[SevenNet-0 (machine-learned potential)] monoclinic YScN2 (010) (C2/m, no. 12), 6.6 Å film: surface energy = 1.90 J/m²
[WC] BaAg2SnS4 (I222), (010) surface, 10.7 Å film (remark: doubtful: it includes the strain energy of another functional's geometry): surface energy = 0.29 J/m²
[DFT (PBEsol)] orthorhombic perovskite CaMnO3 (100), 10.6 Å film (remark: not the ground state): surface energy = 1.13 J/m²
[PW91] NaCl-type ScSb (001), 11.8 Å film (remark: doubtful: it includes the strain energy of another functional's geometry): surface energy = 0.52 J/m²
[DFT-LDA] hexagonal NbMoAs2 (11-20) (P-6m2, no. 187), 9.5 Å film (remark: doubtful: it includes the strain energy of another functional's geometry): surface energy = 1.53 J/m²
[DFT (r2SCAN)] trigonal ordered Cd0.5Hg0.5S (11-20) (P3m1, no. 156), 4.2 Å film (remark: doubtful: it includes the strain energy of another functional's geometry): surface energy = 0.27 J/m²
[DFT (PBE)] orthorhombic tridymite (SiO2) (C2221, no. 20), (110) slab, 4.4 Å film: surface energy = 0.55 J/m² [observed: SiO2 (amorphous): mean surface energy 0.259 J/m² (296 K, surface enthalpy, dried precipitated silica gel, heat of solution calorimetry)]
[DFT-LDA] Au3In (Pmmn), (100) surface, 4.7 Å film: surface energy = 0.92 J/m²